Task: estimate the golden rule with model ε(q) on k·p from HSE with spin-orbit coupling, exact exchange interpolated by composition result for GaInSb2 at −1.5% strain.
Answer: log10 of the direct electron Auger coefficient C$_n$ -27.08 cm⁶/s

Q: What does VASP (HSE06, coarse mesh) give for Ga$_3$InAs$_4$ deformed to +1.7% strain?
A: The log10 of the direct electron Auger coefficient C$_n$ is -29.94 cm⁶/s, the log10 of the direct Auger recombination coefficient for holes is -27.86 cm⁶/s and the valley offset ΔE from Γ to the lower of X and L is 0.590 eV.

Q: What does golden rule with model ε(q) on k·p from HSE with spin-orbit coupling, exact exchange interpolated by composition give for InSb deformed to −2% strain?
A: The log10 of the direct electron Auger coefficient C$_n$ is -26.31 cm⁶/s and the log10 of the direct Auger recombination coefficient for holes is -25.95 cm⁶/s.

Task: estimate the VASP (mBJ) result for Ga2In2As3P at −2% strain.
Answer: log10 of the direct electron Auger coefficient C$_n$ -30.11 cm⁶/s and valley offset ΔE from Γ to the lower of X and L 0.320 eV

Task: estimate the golden rule with model ε(q) on k·p from HSE with spin-orbit coupling, exact exchange interpolated by composition result for a system of composition In$_2$AsP.
Answer: log10 of the direct electron Auger coefficient C$_n$ -29.85 cm⁶/s

Q: What does VASP (HSE06, coarse mesh) give for GaIn$_3$Sb$_4$ deformed to −2% strain?
A: The log10 of the direct electron Auger coefficient C$_n$ is -26.71 cm⁶/s, the log10 of the direct Auger recombination coefficient for holes is -26.19 cm⁶/s and the valley offset ΔE from Γ to the lower of X and L is 0.174 eV.